DFT results

| crystal | space group | case | theory | remark | result |
|---|---|---|---|---|---|
| Ti2VAu | P42/mmc | neutral V vacancy, 32-atom cell | r²SCAN | doubtful | electronic density of states near the Fermi level (within about 0.4 eV) 0.752 states/eV per atom; spin polarization P close to the Fermi level 3.97 %; total spin magnetic moment of the cell 6.502 μ_B; maximum atom-resolved spin moment 2.182 μ_B |
| In2RuY6 | P31m | substitutional Cd impurity at the In site, 1 out of 6 | r2SCAN+SOC | doubtful: it includes the strain energy of another functional's geometry | ΔE_sub 0.74 eV |